Calculated properties

With ωB97M-V//ωB97X-D3(BJ), we obtain for the reactant complex of the gas-phase oxidative addition Ru(CH3)Cp(CO) + SiH2Cl2 → RuH(SiHCl2)(CH3)Cp(CO) (spin-zero state) (remark: not checked against measurements) a H_rel (298 K, separated reactants as zero) of -62.3 kJ mol⁻¹. Calculations on the gas-phase reaction Al2(CH3CH(CH2)CH3)6 → 2 Al(CH3CH(CH2)CH3)3 with optB88-vdW//PBE0-D3(BJ) (remark: not checked against measurements) yield a dissociation enthalpy (T = 298 K) of 69.8 kJ mol⁻¹. Calculations on the reaction HexSH → C6H13S* + H* (HexSH = hexanethiol) on clean Ru(0001) surface (at a gas pressure of 10 Pa, in a 1.01 nm² simulation cell) with transition-state theory on optB88-vdW//r²SCAN+rVV10 (remark: r2SCAN+rVV10 missed its lab check on sticking probabilities; an upper limit; no saddle was found) yield a log10 of the reaction probability at 250 °C of 0.0. With optB88-vdW//r²SCAN+rVV10, we obtain for the reaction MoCl5 → MoCl4* + Cl* at a full inhibitor layer of butylphosphonic acid (bound by BuPO3H2 + OH* → PC4H10O3* + H2O; 1.4 per nm²), less one molecule per cell, on W native oxide, modeled as a-WO3 with 4.1 OH/nm² (surface cell area 1.46 nm²) (remark: not checked against measurements; one patch of a glass that a learned potential made) an E(adsorbed products) − E(separated reactants) of -1.04 eV. With DFT (PBEsol), we obtain for a 3-atom Rh cluster on TiN(111), with a full layer of O in the places of the next N, and H on one O in three (unreacted with the surface) (remark: the same calculation in r2SCAN+rVV10 missed its lab check; rests on an intact structure that is metastable against reacting with the surface; its magnetic state differs between methods; an idealized termination) an energy of the heaped or upright form less the flat-lying form of -0.12 eV. Calculations on layered hexagonal AlN doped with 4.17 cat% Dy, held flat (fully relaxed Al46Dy2N48 supercell, one special quasi-random structure) with DFT (r2SCAN) (remark: not checked against measurements) yield a cell parameter a of 3.322 angstrom and a unit-cell edge c of 4.201 angstrom. Calculations on the gas-phase reaction B(SiH3)Cl2 → B(SiH3)Cl + Cl with a collision-limit estimate on ωB97M-V//PBE0-D3(BJ) (remark: not checked against measurements) yield a common logarithm of an upper bound on the high-pressure-limit rate constant in s⁻¹ at 200 °C of -38.5, a common logarithm of an upper bound on the high-pressure-limit rate constant in s⁻¹ at 300 °C of -28.9 and a common logarithm of an upper bound on the high-pressure-limit rate constant in s⁻¹ at 400 °C of -22.1. With ωB97X-D3(BJ), we obtain for gaseous RuHCl2⁻ (triplet, anion of: dichlorohydridoruthenium) an internuclear separation R(Ru–H) of 1.557 angstrom, a central atom–ligand distance d(Ru–Cl) of 2.319 angstrom, a Cl–Ru–Cl angle of 169 °, a smallest angle subtended at ruthenium by its chlorine and hydrogen neighbours of 92 ° and a maximum bond angle θ(Cl-Ru-H) of 99 °. Calculations on tin on the hafnium site paired with an oxygen-site vacancy (Sn_Hf–V_O) in m-hafnium oxide (charge -1, spin 1/2, on the O site with 3 Hf at a mean 2.08 Å, about C1 symmetry, nucleus: Hf with 6 O at 2.03 to 2.19 Å, 3.4 Å from the atom with the most spin) with hybrid DFT (HSE06) (remark: the isotropic part lacks core polarization) yield a ¹⁷⁷Hf Fermi contact hyperfine interaction of 84.2 MHz and a ¹⁷⁷Hf dipolar HFC A_dip (A∥ = A_iso + 2A_dip) of 5.79 MHz. Calculations on sulfur on the oxygen site (S_O) in IGZO in P2/m, No. 10 (Ga and Zn ordered in rows, charge +3, spin 1/2, on the O site with 3 In and 1 Zn at a mean 2.12 Å, about C1 symmetry, nucleus: In with 6 O at 2.14 to 2.23 Å, 4.22 Å from the atom with the most spin) with DD-PBE0 on HSE06 geometries (remark: this charge is never the stable one; the isotropic part lacks core polarization) yield an isotropic part of the ¹¹⁵In hyperfine interaction of 1.95 MHz and an anisotropic ¹¹⁵In hyperfine interaction constant b (A∥ = a + 2b) of 7.76 MHz. With RPBE//rev-vdW-DF2, we obtain for splitting of SiCl2(CH3)2* into co-products SiCl2CH3* and CH3* on the (111) face of iridium (remark: a lower path, on which other bonds change too, may exist; further bonds break past the saddle; the reactant is unbound in this method, so this means little) an activation energy from the adsorbed reactant of 1.60 eV. With transition-state theory on ωB97M-V//r²SCAN+rVV10, we obtain for the reaction O-H* + HfCl4 → O-HfCl3* + HCl at a full inhibitor layer of bis(dimethylamino)dimethylsilane (bound by SiMe2(NMe2)2 + H* → SiC4H12N* + C2H7N; 3.1 per nm²), less one molecule per cell, on amorphous Ta2O5 with 4.7 OH/nm² (at a gas pressure of 10 Pa, in a 1.27 nm² simulation cell) (remark: not checked against measurements; one patch of a glass that a learned potential made; other bonds change too; the slab has a lower form; with estimated vibrations) a log10 of the reaction probability at 250 °C of -1.5. With PBEsol (partly with r²SCAN force constants) + T-matrix, we obtain for zinc in an interstitial position (Zn_i) in zinc-blende gallium arsenide (in the q = +2 charge state) (remark: not checked against measurements; the defect's scattering is probably a little low; a weak resonance can come from the cell's size) a ν_res for phonon scattering of 3.6 THz. With HSE06 on r²SCAN+rVV10 geometries, we obtain for a free-standing (001) film of 6 cation layers cut from tetragonal (P42/nmc) Hf0.5Zr0.5O2 (indexed on a 3.6 × 3.6 × 5.2 Å cell, Hf and Zr in alternate planes, with 1 × (O replaced by 2 Cl) on each face per 26 Å² cell) (remark: not checked against measurements; the film left that phase as it relaxed, and what it became depends on the search) an excess energy normalised to surface area, averaged over both sides, taking the crystal and free HCl and H2O at 0 K as zero of 0.458 J/m2, an energy measured from bulk monoclinic (P21/c) and reservoirs of free HCl and H2O at 0 K of 246.3 meV per cation, a formation energy of the Cl-substituted slab from the clean slab and HCl with loss of H2O, per O replaced by 2 Cl (negative if favourable) of -1.345 eV and an abs. face-to-face vacuum-level offset of 0.00 eV. Calculations on NiAsSe in P213, No. 198 (cell and coordinates from the r²SCAN meta-GGA) with DFT (PBEsol) yield a ρ₀ × λ, isotropic constant electron mean free path of 15.9 ×10⁻¹⁶ Ω m². Calculations on an O atom (bonded to 1 Ga and 3 Zn at 1.87 to 2.01 Å) in a-GaZnO (Ga:Zn = 1:2) (pristine, quenched model 2) with LAK on r²SCAN geometries (remark: such values missed their lab check; a learned potential made the glass) yield a nuclear quadrupole coupling constant C_Q of ¹⁷O of 1.12 MHz. With hybrid DFT (HSE06), we obtain for an O vacancy near the interface of orthorhombic Hf0.5Zr0.5O2(100) on amorphous SiO2 (3.0 Å into the orthorhombic Hf0.5Zr0.5O2 from interface 2, at a site bonded to 2 Hf + 1 Zr) (remark: one site in one model; not converged with the cell's size; this method missed its lab check) an effective correlation energy U for defect charge q = +1 of 0.36 eV. Calculations on carbon on the aluminum site paired with an oxygen-site vacancy (C_Al–V_O) in alpha-alumina in R-3c, No. 167 (charge 0, spin 1/2, about C1 symmetry, nucleus: O with 3 Al at 1.76 to 1.84 Å, 2.75 Å from the atom with the most spin) with DD-PBE0 on HSE06 geometries (remark: this charge is never the stable one) yield an isotropic ¹⁷O hyperfine constant A_iso of -10.1 MHz, an axial component of the ¹⁷O hyperfine tensor, (A∥ − A_iso)/2 of -3.13 MHz, a ¹⁷O quadrupolar coupling constant C_Q of 3.78 MHz and an atomic spin population (Voronoi partitioning) of 0.020 electrons. Calculations on the reaction Ti(C2H5)Br3* → Ti(C2H4)Br3* + H* on Al-terminated γ-TiAl(110) with harmonic transition-state theory on rev-vdW-DF2 (remark: this method missed its lab check on barriers; further bonds break past the saddle) yield a log10 of the forward rate constant in s⁻¹ at 200 °C of 4.0, a log10 of the forward rate constant in s⁻¹ at 300 °C of 5.6, a log10 of the forward rate constant in s⁻¹ at 400 °C of 6.7 and a log10 of the reverse rate constant in s⁻¹ at 300 °C, per site at unit coverages of 5.5. With r²SCAN-D4//ωB97X-D3(BJ), we obtain for the dissociative attachment of a free electron to ZnH(OH) (gas phase, products Zn(OH)⁻ and H) (remark: not checked against measurements) a 0 K thermochemical limit for the reaction of 1.93 eV. With CCSD(T)-corrected RPA+rSE//r²SCAN+rVV10, we obtain for aniline adsorbed on β-Si3N4(0001) with 6.0 F and 6.0 NH per nm² (adsorbed without dissociation, 0.67/nm²) (remark: not checked against measurements) an adsorption energy (negative if bound) of -0.58 eV. Calculations on the reaction [C2F3O2]* + Hf(NMe2)4 → NMe2* + [C2F3O2]Hf(NMe2)3 (Hf(NMe2)4 = tetrakis(dimethylamido)hafnium) at a full inhibitor layer of CF3COOH (bound by CF3COOH + OH* → C2O2F3* + H2O; 3.4 per nm²) on amorphous SiO2 with 4.1 OH/nm² (at a gas pressure of 10 Pa, in a 1.45 nm² simulation cell) with transition-state theory on ωB97M-V//r²SCAN+rVV10 (remark: not checked against measurements; a higher saddle may lie on the way; from a constrained structure, not a true saddle; one patch of a glass that a learned potential made; the slab has a lower form; with estimated vibrations) yield a log10 of the reaction probability at 250 °C of -3.3. Calculations on the third transition state in the aqueous cleavage of the Si-O bond of SiF3-OSO2OH (a cluster model of SiO2 in sulfuric acid) by water (3 further explicit waters, in pure water, associative path; at this point: Si-O breaks) with B3LYP-D4/C-PCM yield a Si-O bond distance (bond to the leaving group) of 2.174 angstrom and a magnitude of the unstable-mode frequency of 120 cm^-1. Calculations on the reaction 3 Rh(CH2CHCH2)3(g) + 4 SiH3N(CH3)2(g) → Rh3Si4(s) + 9 CH3CHCH2(g) + 4 CH3NCH2(g) + 7/2 H2(g) with ωB97M(2) with measured sublimation enthalpies and rev-vdW-DF2's formation energy of the solid (remark: the same calculation in ωB97M-V missed its lab check) yield a 298 K reaction enthalpy of -5.20 eV. With DFT (r2SCAN), we obtain for substitutional Zn at the Ni site of the Σ5 (310)[001] symmetric tilt grain boundary in CsCl-type NiAl (lowest-energy site, one solute atom per 0.78 nm²) a r_min(Zn–Ni) measured from the solute of 2.31 angstrom, a r_min(Zn–Al) measured from the solute of 2.56 angstrom, a Zn solute charge from Bader analysis of -0.49 e and a Voronoi atomic volume of segregated Zn of 13.8 Å^3. With RPBE, we obtain for solute S at the Σ9 (111)/(-1-15) asymmetric grain boundary ([1-10] tilt axis) in fcc copper (area per solute atom of 1.00 nm²) (remark: only its sign in r2SCAN was checked against measurements) a change in Griffith work of interfacial separation per solute atom (Rice-Wang, negative if embrittling), solute at the energetically preferred site on either fracture surface of -1.97 eV. Calculations on gaseous AlMe(NEt2) (name: (diethylamido)(methyl)aluminium) with ωB97M-V//ωB97X-D3(BJ) (remark: not checked against measurements) yield a vertical ionization energy of 6.90 eV, an IE_ad of 5.55 eV, a vertical first electron affinity of 0.73 eV, an adiabatic EA of 1.11 eV and a negative-ion vertical detachment energy of 1.34 eV. With PBEsol molecular dynamics, we obtain for one impact of a neutral 5 eV Ar atom on graphite(0001) (incident at 60° from the normal, on a line that passes 1.79 Å from C at the top and 1.37 Å from C at the top, slab at 0 K) (remark: not checked against measurements; one trajectory, not a mean) a d_max(Ar) below the top atom of the target (negative above it) of -2.21 angstrom and a greatest recoil energy of any of the slab's atoms of 0.19 eV. With rev-vdW-DF2, we obtain for the reaction Ni(iPr-dad)* → Ni* + iPr-dad* on Si-terminated NiSi2(111) (iPr-dad: 1,4-diisopropyl-1,4-diazabutadiene) (remark: this method puts whole depositions too far uphill) a ΔE of reaction with adsorbates at infinite separation of -0.31 eV. Calculations on MoO2Br2* → MoOBr2* + O* on Mo(110) precovered with 8.0 O/nm² (supercell area of 1.12 nm²) with harmonic transition-state theory on rev-vdW-DF2 (remark: this method missed its lab check on clean surfaces' barriers; the layer rearranges into a higher form than its reference, and a lower one may exist; it may split as it lands; the barrier may be far too high, as the path may not begin at the reactant's lowest pose; the saddle has no imaginary mode on a rigid slab) yield a log10 of the forward rate constant in s⁻¹ at 200 °C of 7.5, a log10 of the forward rate constant in s⁻¹ at 300 °C of 8.4 and a log10 of the forward rate constant in s⁻¹ at 400 °C of 9.1. Calculations on Li_Zn substitutional defect at the 180° DW on (11-20) in wz-ZnO (armchair inversion domain boundary, charge state -1, one defect per 116 Å² of wall area) with LDA on r²SCAN+rVV10 geometries (remark: not checked against measurements; uncorrected for its images' field, which can attract the wall) yield a defect binding energy at the domain wall, where positive values favor binding of 0.023 eV and an absolute value of the defect energy difference between the two domains of 0.000 eV. Calculations on phosphorus on the aluminum site (P_Al) in YAl3N4 in Cm, No. 8 (ordered alloy, Wyckoff position 2a, coordinated by 4 N at an average distance of 1.96 Å) with DD-RSH-CAM (remark: this charge state isn't settled) yield a d_NN(P–N) at q = +2 of 1.67 angstrom, an off-center displacement of P (charge state +2) of 0.15 angstrom, a d_NN(P–N) at q = 0 of 1.71 angstrom, an off-center displacement of P (charge state 0) of 0.35 angstrom, a d_NN(P–N) at q = -2 of 1.85 angstrom and an off-center displacement of P (charge state -2) of 0.51 angstrom.